Task: estimate the HSE06 hybrid DFT result for O vacancy in MoO3 (Pna21) (site 4a at 0.2 0.29 0.46) (remark: further charges may be stable).
Answer: transition level above valence band (+2/+1) 2.63 eV and transition level below conduction band (+2/+1) 0.45 eV

Task: estimate the r²SCAN+rVV10 result for the (001) face of BaY<sub>2</sub>S<sub>4</sub> (Pnma, orthorhombic) (top layer S, then BaS, from the bulk band edges).
Answer: ionization potential 5.82 eV